First-principles data

Task: estimate the HSE06 ΔSCF on r²SCAN+rVV10 geometries result for a surface Hf atom (bonded to 4 F and 4 O; 2.2 Å below the adsorbate-free surface's top heavy atom) beside intact adsorbed H2O on fluorinated monoclinic HfO₂(1̄11) with a surface F density of 18.3 × 10¹⁴ cm⁻² (surface coverage 0.76 nm⁻²) (remark: its lab check passed, but had no case like this; the surface is metastable, as it has a lower form; its calibration, in a metal, may not carry over; a bond of the surface opens; less sure for a transition metal in a compound).
Answer: Hf 4f7/2 core ionization energy (relative to the vacuum level of the surface with no adsorbate, calibrated using one experimental peak) 25.05 eV